r²SCAN+rVV10 gives P63/m Ba4Ta2O9(0001) on P21/c Ba2TiO4(010) a work of interfacial separation of 1.56 J/m2, a minimum distance across the interface d_min of 2.55 Å and an interface dipole potential step ΔV of -0.539 eV.